Compound, Symmetry, Functional, Remark, Compression modulus [GPa]
tetragonal Fe4RhPd4, "I4/mmm, #139", PET-OMat-S (machine-learned potential), -, 156
orthorhombic TiVNi2Si2Ge2, "Fmmm, #69", MACE-MPA-0 (machine-learned potential), doubtful: it relaxed to a cell whose proportions differ from the given one's by over 8%, 160
orthorhombic FeGeOS, "P212121, #19", GGA-PBEsol, -, 75
Sr9Sn3O2, P-3m1, MACE-MPA-0 (machine-learned potential), -, 36